LDA predicts that In3V3N8 [#6] has a CBM effective mass of 1.32 m0.

r2SCAN predicts that Mg2AsBr [#160] has a CBM effective mass of 0.19 m0.

mBJ gives TiSiO4 [P-421m] (remark: doubtful) a CBM effective mass of 2.80 m0.

r2SCAN predicts that MgCd4Zn3O8 [#6] (-2.4% uniaxial strain along [001]) has a CBM effective mass of 0.15 m0.

PBEsol gives Zn4GeSiO8 [#156] a CBM effective mass of 0.28 m0.

r2SCAN+rVV10 gives LiBiO3 [#167] a CBM effective mass of 0.55 m0.

PBE predicts that AgAl5S8 [#216] has a CBM effective mass of 0.21 m0.

PBE predicts that ordered GaP0.875Sb0.125 [#8] has a CBM effective mass of 0.09 m0.